Calculated properties

compound  space group  case  method  remark  result
ferroelectric orthorhombic hafnium dioxide  -  (C_O + Sc_Hf) complex, in its lowest form at each charge  hybrid DFT (HSE06)  not checked against measurements  change in defect formation energy at -1.5% volumetric strain under hydrostatic deformation, charge state +3, Fermi level at the VBM 168 meV; change in defect formation energy at +1.5% volumetric strain under hydrostatic deformation, charge state +3, Fermi level at the VBM -186 meV; formation energy at -2% (001) biaxial strain relative to the unstrained crystal, charge state +3, Fermi level at the valence band maximum 350 meV; formation energy at +2% (001) biaxial strain relative to the unstrained crystal, charge state +3, Fermi level at the valence band maximum -381 meV; change in defect formation energy at -1% strain under uniaxial stress along [100], charge state +3, Fermi level at the VBM 80 meV; change in defect formation energy at +1% strain under uniaxial stress along [100], charge state +3, Fermi level at the VBM -84 meV
fourth intermediate in the aqueous cleavage of the Ge-N bond of GeF3-NHGe(OH)3 (a cluster model of the oxidised surface of a nitride of Ge) by H2O2 (keeping its O-O bond)  -  3 further explicit waters, etchant at 1 mol/L, associative path; at this point: adduct  B3LYP-D4/C-PCM  -  interatomic distance r(Ge-N) for the bond to the departing group 2.048 Å
the gas-phase protolysis MoOClI3 + HI → MoOI4 + HCl  -  -  r2SCAN-D4//ωB97X-D3(BJ)  the same calculation in ωB97M-V missed its lab check on activation energies; part of the path wasn't followed, so the barrier may be higher  ΔH‡(298 K) relative to separated reactants on the singlet surface 29.4 kJ/mol
cubic boron arsenide  -  C_i, in the lowest form on its migration path  DFT (PBEsol)  not checked against measurements  relaxation volume (charge state -2, electron reservoir at the VBM) 10.5 Å³; defect relaxation volume in charge state -2 at EF = E_CBM 12.8 Å³
hydroxyl-covered monoclinic ZrO2(-111) with a bridging OH density of 4.5 × 10¹⁴ cm⁻²  -  C atom (bonded to 2 H, N and C; one of 4 alike) of intact adsorbed Zr(NEtMe)4, coverage 0.75 per nm²  PBEsol ΔSCF on r2SCAN+rVV10 geometries  its lab check passed, but had no case like this; a bond of the surface opens  BE(C 1s) relative to E_vac of the surface prior to adsorption (single-line experimental calibration) 289.88 eV
IGZO  P2/m, No. 10  (Al_Ga + F_i) complex, with its cations ordered, net spin 2 μB at charge +1 and 1 μB at charge 0  hybrid DFT (HSE06)  the same atoms are lower as another defect  mass-weighted structural difference ΔQ = (Σ mi ΔR_i²)^½ between charge states +1 and 0 3.71 amu^½ Å; max. atomic displacement, +1/0 0.26 Å
p(2×2)-reconstructed clean Si(100) with buckled dimers  -  one impact of a neutral 50 eV Kr atom, incident along the normal, on a line that passes 1.79 Å from Si at the top and 0.84 Å from Si 1.4 Å below the top, slab at 0 K, at the moment of the greatest force on the projectile  r2SCAN molecular dynamics  one trajectory, not a mean  force experienced by the projectile 25.8 eV/Å; distance between the projectile and the nearest Si atom 1.74 Å; vertical distance of the projectile below the host's top atom (negative above it) 0.32 Å; projectile KE 30.69 eV
MoO2Br2(ads) → MoOBr2(ads) + O(ads) on Mo(110) at an Al precoverage of 14.3 nm⁻²  -  1.12 nm² cell  harmonic transition-state theory on RPBE//rev-vdW-DF2  an adsorbed state may be short-lived; it may split as it lands; the barrier may be far too high, as the top wasn't joined to the reactant; no saddle, as the path falls straight to the products; may be too fast, as any rise to the separated fragments isn't counted  lg(k_fwd/s⁻¹) at 200 °C 8.8; lg(k_fwd/s⁻¹) at 300 °C 9.5; lg(k_fwd/s⁻¹) at 400 °C 9.9
amorphous indium gallium zinc oxide with an atomic ratio of In:Ga:Zn = 2:1:1  -  In atom (neighbours O at 2.06, 2.08, 2.12, 2.12 and 2.39 Å; nearest metal In at 3.10 Å; 2.15 Å from the defect) at an O vacancy (charge +2; the missing O was bonded to 3 In and 1 Ga; nearest metals In at 2.2 Å, In at 2.3 Å, Ga at 2.4 Å, In at 2.5 Å and In at 3.3 Å)  LAK ΔSCF on r2SCAN geometries  not checked against measurements; a learned potential made the glass; without the cell's charged background, about 0.2 eV higher per unit of positive charge  In 3d XPS binding energy shift vs. the mean over In atoms in the defect-free film 0.62 eV
fluorinated monoclinic HfO2(-111) surface at a F coverage of 18.3 nm⁻²  -  reaction Hf* + 4 F* + 2 Hhfac(g) → Hf vacancy + HfF2(hfac)2(g) + 2 HF(g) at a top Hf atom (originally bonded to 6 F; already out on the surface, 6.3 Å from its lattice site), in a rebuilt form of the surface, 1.31 nm² cell  rev-vdW-DF2//r2SCAN+rVV10  r2SCAN+rVV10 missed its lab check on which materials etch; the surface has many rebuilt forms, and lower ones may exist; the surface is metastable, as it has a lower form  overall reaction energy, normalised to the number of atoms removed 1.72 eV
gaseous Cr(CO)5(SMe2)  -  name: pentacarbonyl(dimethyl sulfide)chromium  ωB97M-V//ωB97X-D3(BJ)  -  C 2p character of the excess-electron orbital in the fragmented anion 40 %; Cr 3d character of the excess-electron orbital in the fragmented anion 30 %; O 2p character of the excess-electron orbital in the fragmented anion 18 %; contribution from outside the free atoms' occupied shells to the added electron's orbital in the fragmented anion 6 %; √⟨r²⟩ for the orbital holding the added electron in the fragmented anion 2.0 Å
Ru  P63/mmc  cleavage through a sheet of Co on Ru sites in the (0001) plane, 5.26 Co per nm² or 1 per 3 primitive cells of the plane, neutral cell, cut between atomic planes 2.13 Å apart  DFT (r2SCAN)  -  traction at a rigid opening displacement of 0.25 Å 30.6 GPa; traction at a rigid opening displacement of 0.45 Å 36.5 GPa; traction at a rigid opening displacement of 0.55 Å 37.1 GPa; traction at a rigid opening displacement of 0.65 Å 36.6 GPa; traction at a rigid opening displacement of 0.9 Å 32.4 GPa; traction at a rigid opening displacement of 1.4 Å 20.1 GPa